At the r2SCAN+SOC level, platinum incorporated on the rhodium sublattice (Pt_Rh) (next to 3 Ge and 8 Zn) in ordered RhZn2Ge0.5Si0.5 (space group No. 187) (1 in 8) shows an energy of substitution of 0.08 eV.
According to PET-OMat-S (machine-learned potential), arsenic incorporated on the phosphorus sublattice (As_P) in Pd5MgSrP2 (space group No. 123) (1 in 8) has an energy of substitution of 0.37 eV.
At the DFT-LDA level, nitrogen incorporated on the oxygen sublattice (N_O) (next to 2 Bi and 1 In) in BiInO4 (space group No. 65) (1 in 16) (remark: doubtful: it includes the strain energy of another functional's geometry) shows an energy of substitution of 4.10 eV.
At the r2SCAN+rVV10 level, hydrogen incorporated on the oxygen sublattice (H_O) (site 2 of 3) in Mo2Ag6O7F3Cl (space group No. 156) (1 in 14) (remark: doubtful: it includes the strain energy of another functional's geometry) shows an energy of substitution of 3.34 eV.
At the HSE level, nitrogen incorporated on the boron sublattice (N_B) in Rh2ThB2C (space group No. 139) (1 in 10) shows an energy of substitution of 3.01 eV.
According to HSE, selenium incorporated on the bismuth sublattice (Se_Bi) in Bi4Cu3La3 (space group No. 220) (1 in 16) (remark: doubtful) has an energy of substitution of -0.27 eV.
According to rVV10, Sb substituting for S (site 1 of 6) in NbWMoS6 (space group P3m1) (1 in 24) has an energy of substitution of 2.22 eV.
At the HSE level, zinc incorporated on the tin sublattice (Zn_Sn) in SnPd2Ca (space group No. 194) (1 in 8) shows an energy of substitution of 0.63 eV.
At the r²SCAN level, germanium incorporated on the arsenic sublattice (Ge_As) in NbTaCAs (space group No. 164) (1 in 8) shows an energy of substitution of 0.62 eV.
At the r²SCAN level, iodine incorporated on the chlorine sublattice (I_Cl) (site 1 of 2) in SnCdNa2Cl6 (space group No. 146) (1 in 24) shows an energy of substitution of 0.96 eV.
According to PET-OMat-S (machine-learned potential), antimony incorporated on the germanium sublattice (Sb_Ge) (site 2 of 3) in ordered Sn0.375Ge0.625 (space group No. 42) (1 in 20) has an energy of substitution of 0.19 eV.
According to r²SCAN, Rb on the K site in GaHK (space group C2/m) (1 in 24) has an energy of substitution of 0.12 eV.
According to HSE, Ga substituting for Al in InAlB4N6 (space group P3m1) (1 in 4) (remark: doubtful: it includes the strain energy of another functional's geometry) has an energy of substitution of 2.11 eV.
At the r2SCAN+SOC level, lead incorporated on the indium sublattice (Pb_In) in InNbTi2 (space group No. 225) (1 in 8) shows an energy of substitution of 0.29 eV.
According to r²SCAN, lead incorporated on the strontium sublattice (Pb_Sr) in InCaSr2N (space group No. 123) (1 in 16) has an energy of substitution of 1.01 eV.
According to r2SCAN+SOC, niobium incorporated on the scandium sublattice (Nb_Sc) in Al3ZnSc2 (space group No. 166) (1 in 8) (remark: doubtful: it includes the strain energy of another functional's geometry) has an energy of substitution of 0.58 eV.
At the GGA-PBEsol level, lithium incorporated on the silicon sublattice (Li_Si) in orthorhombic silicon(IV) sulfide (1 in 12) (remark: doubtful: it includes the strain energy of another functional's geometry) shows an energy of substitution of 1.96 eV.
According to AM05, nickel on a lattice site (Ni_Sb) in A7 elemental antimony (1 in 32) (remark: doubtful: it includes the strain energy of another functional's geometry) has an energy of substitution of 0.97 eV.
According to DFT-LDA, cadmium incorporated on the indium sublattice (Cd_In) in InCu4Au (space group No. 216) (1 in 4) (remark: doubtful: it includes the strain energy of another functional's geometry) has an energy of substitution of 0.16 eV.
According to r2SCAN+D4, gallium incorporated on the cadmium sublattice (Ga_Cd) in ordered Cd0.4Zn0.6O (space group No. 44) (1 in 6) has an energy of substitution of -1.60 eV.
At the vdW-DF2 level, tantalum incorporated on the vanadium sublattice (Ta_V) (site 2 of 3) in GaMn6V5 (space group No. 12) (1 in 10) (remark: doubtful: it includes the strain energy of another functional's geometry) shows an energy of substitution of 0.14 eV.
At the HSE level, P substituting for C (next to 3 V and 3 Zr) in Zr3VIn2C2 (space group P3m1) (1 in 8) (remark: doubtful: it includes the strain energy of another functional's geometry) shows an energy of substitution of -1.18 eV.
According to r²SCAN, zirconium incorporated on the scandium sublattice (Zr_Sc) in NbSc2Si2 (space group No. 127) (1 in 12) has an energy of substitution of -0.47 eV.
According to GGA-PBEsol, vanadium incorporated on the niobium sublattice (next to 2 Au and 12 Nb) in Au2Nb3 (space group No. 139) (1 in 15) has an energy of substitution of 0.34 eV.
According to optPBE-vdW, P substituting for Ge (site 2 of 3) in Sn2Ge3 (space group C2/m) (1 in 18) (remark: doubtful: it includes the strain energy of another functional's geometry) has an energy of substitution of 0.45 eV.
According to HSE, lithium on a lattice site (Li_Mo) in molybdenum (Mo) (space group No. 229) (1 in 32) (remark: doubtful: it includes the strain energy of another functional's geometry) has an energy of substitution of 1.44 eV.
At the GGA-PBEsol level, phosphorus incorporated on the nitrogen sublattice (P_N) (next to 3 Nb and 3 Ti) in ordered Zr0.5Ti0.5NbN2 (space group No. 156) (1 in 16) shows an energy of substitution of 3.25 eV.
At the optB88-vdW level, antimony incorporated on the sulfur sublattice (Sb_S) in 1T-titanium disulphide (1 in 18) (remark: doubtful: it includes the strain energy of another functional's geometry) shows an energy of substitution of 2.27 eV.
At the r2SCAN+rVV10 level, Fe substituting for Ag in B11 TiAg (space group P4/nmm) (1 in 16) (remark: doubtful: it includes the strain energy of another functional's geometry) shows an energy of substitution of 0.95 eV.
According to optPBE-vdW, phosphorus incorporated on the selenium sublattice (P_Se) (4-fold site) in Y2CaSe4 (space group No. 74) (1 in 32) (remark: doubtful: it includes the strain energy of another functional's geometry) has an energy of substitution of 2.56 eV.
According to DFT-LDA, barium incorporated on the rubidium sublattice (Ba_Rb) in RbTe (space group No. 55) (1 in 16) (remark: doubtful: it includes the strain energy of another functional's geometry) has an energy of substitution of -0.79 eV.
At the DFT-LDA level, iron incorporated on the platinum sublattice (Fe_Pt) in lithium hexahydridoplatinate(IV) (Li2PtH6) (space group No. 225) (1 in 8) (remark: doubtful: it includes the strain energy of another functional's geometry) shows an energy of substitution of 3.58 eV.